DFT results

glassy Al25Si12.5O62.5 (at.%), Cr-on-Si substitution (Cr_Si), mean of the individual site values
functional: HSE06
remark: this method failed its lab check; a learned potential made the glass; HSE06 spreads holes too much in silica
effective correlation energy U (charge 0): 1.72 eV
effective correlation energy U (charge -1): 2.07 eV